Computed values

DD-PBE0 on HSE06 geometries run on bixbyite diindium trioxide, zinc-nitrogen pair (ZnIn–NO), charge -1, spin 1/2, on the In site with 6 O at a mean 2.19 Å, about C1 symmetry, nucleus: In with 1 N at 2.16 Å and 5 O at 2.18 to 2.24 Å, 2.16 Å from the atom with the most spin (remark: the sign means little, as η is near 1) finished: CQ(¹¹⁵In) = -180 MHz